First-principles data

r2SCAN+rVV10 predicts that a film of Al(111) on LaAlO₃(11−20) has a metal–substrate distance of 2.08 Å.
r2SCAN+rVV10 predicts that Ag(111) on WO3(010) (monoclinic tungsten trioxide structure) has a metal–substrate distance of 1.76 Å.
r2SCAN+rVV10 gives a film of Ru(0001) on Ti-terminated PbTiO₃(100) a metal–substrate distance of 2.08 Å.
r2SCAN+rVV10 gives a film of Pt(001) on Ti-terminated PbTiO₃(100) a metal–substrate distance of 2.16 Å.
r2SCAN+rVV10 predicts that a film of Pb(111) on ZrSiO₄(101) has a metal–substrate distance of 2.69 Å.
r2SCAN+rVV10 predicts that a film of Ag(111) on SrF₂(110) has a metal–substrate distance of 2.85 Å.
r2SCAN+rVV10 predicts that a film of Fe(110) on LiGaO₂(010) has a metal–substrate distance of 1.38 Å.
r2SCAN+rVV10 gives TiAl(101) on Li2O(111) (antifluorite structure) a metal–substrate distance of 2.72 Å.
r2SCAN+rVV10 predicts that a film of TiN(001) on 4H-type SiC(11−20) has a metal–substrate distance of 2.07 Å.
r2SCAN+rVV10 gives Al(111) on TaN(110) (rock salt structure) a metal–substrate distance of 2.09 Å.
r2SCAN+rVV10 gives Nb(110) on SnO2(100) (rutile structure) (remark: the interface didn't stay intact) a metal–substrate distance of 1.09 Å.
r2SCAN+rVV10 gives a film of RuAl(110) on SnO₂(101) a metal–substrate distance of 0.97 Å.
r2SCAN+rVV10 predicts that a film of Ru(0001) on CaF₂(110) has a metal–substrate distance of 2.32 Å.
r2SCAN+rVV10 predicts that a film of Nb(110) on baddeleyite-type ZrO₂(001) has a metal–substrate distance of 1.42 Å.
r2SCAN+rVV10 gives a film of NiAl(110) on ZrC(110) a metal–substrate distance of 2.06 Å.
r2SCAN+rVV10 gives a film of Os(0001) on Sr-terminated SrHfO₃(101) a metal–substrate distance of 2.67 Å.